rev-vdW-DF2 run on bare Au(111) substrate, ordered monolayer of the alkyne C14H26 (R-C≡CH → RCC* + ½ H2, R = dodecyl), molecular coverage 4.58 nm⁻², 1 per periodic cell (remark: this kind of calculation missed its lab check; such tilts were far too large; without the herringbone reconstruction) finished: chain tilt θ_t away from the perpendicular to the surface = 40 °
rev-vdW-DF2 run on pristine RuAl(110), ordered monolayer of the sulfonic acid C4H10O3S (R-SO3H → RSO3* + ½ H2, R = butyl), molecular coverage 3.99 nm⁻², 1 per periodic cell (remark: this kind of calculation missed its lab check; r2SCAN+rVV10's magnetism here may be an artefact; such tilts were far too large) finished: chain tilt θ_t away from the perpendicular to the surface = 37 °